Computed values

triclinic Li₇NbO₆(100) slab (No. 1); r2SCAN; surface formation energy 0.9 J/m2
monoclinic Na₃S₈Sn₄ (No. 10); r²SCAN+rVV10; Young's modulus of elasticity 55 GPa
PtSnS (P213), (100) surface; r2SCAN; surface formation energy 0.9 J/m2
monoclinic PSb₃Sn₂Zn₂ (No. 5), temperature: 900, bands: hse06, carriers: electrons, doping: 19; AMSET without the carriers' screening of phonons (r²SCAN's bands fitted to HSE06's, with spin-orbit coupling); fraction of electron scattering due to polar phonons in the pure crystal at 900 K 71 %; intrinsic electron–polar-phonon scattering rate at 900 K 17.6 per ps; electrical conductivity at an electron concentration of 10¹⁹ cm⁻³ and 900 K (AMSET) 368 S/cm; AMSET-predicted Seebeck coefficient α at 900 K for 10¹⁹ cm⁻³ electron doping -314 μV/K
Y2GaAs (Cmcm); r2SCAN; formation energy per atom -1.3 eV per atom
Sr2Ag5Cd5 (Pmmm); r2SCAN; formation energy per atom -0.2 eV per atom
trigonal Ga₄K₂O₇ (No. 162); PBE0; theoretical direct band gap 5.63 eV; bandgap calculated with spin–orbit coupling (SOC) 5.59 eV; ρ 5.03 g cm⁻³; energy relative to competing phases 15 meV/atom
hexagonal InSc₃; Meep, on r²SCAN; WGP extinction ratio at 365 nm 22.3 dB; WGP transmission T (λ = 365 nm) 65 %
tetragonal GeScTa (No. 129); r²SCAN+rVV10; width of the hyperbolic energy window 0.00 eV; CIELAB chroma C*_ab 2; L* 76; a* 1; colour coordinate b* 1; lowest of the three principal plasma energies 2.47 eV
tetragonal MoTa₈ (No. 139); the bands' velocities (r²SCAN, with PBEsol's spin-orbit correction); bare plasma frequency from the r2SCAN functional, after any correction for spin-orbit effects 6.35 eV
ScIrSb (F-43m); r2SCAN; bulk modulus B 136 GPa
orthorhombic Bi₂TeY₃ (No. 71); r2SCAN; room-temperature resistivity 24 micro-ohm cm
cubic Fe₃NbNi₁₂ (No. 229); r2SCAN; cell volume per atom 11 A^3/atom
tetragonal HfNTa₂ (No. 129); the Boltzmann equation for a metal (on r²SCAN's electron-phonon coupling, with PBEsol's spin-orbit correction); r2SCAN electron mean free path at 300 K, including any spin-orbit correction 3.5 nm; intrinsic (phonon-limited) resistivity ρ_e-ph at T = 300 K (r²SCAN plus SOC correction, if any) 37.66 micro-ohm cm; ρ(300 K) for 8 nm × 8 nm wire (r2SCAN, SOC-corrected where applicable) 43.8 micro-ohm cm; electron Drude lifetime τ_D at T = 300 K from r2SCAN, with spin–orbit correction if any 6.7 fs; ρ_max/ρ_min over directions (r2SCAN, SOC-corrected where applicable) 1.83; ρ_ph(300 K) along the best-conducting direction (r2SCAN, SOC-corrected where applicable) 31.98 micro-ohm cm
Si2BP (I-42d); r2SCAN; cell volume per atom 15 A^3/atom
beta-AlLi₅O₄(101) slab; r2SCAN; surface formation energy 0.9 J/m2